Simulation summary

Task: estimate the r²SCAN result for U2V2O11 (space group P21/c).
Answer: density 5.18 g/cm³, energy above competing phases 12 meV/atom and cohesive energy 6.33 eV/atom
As measured, U2V2O11 (monoclinic) has a density of 5.54 g/cm³ (X-ray density).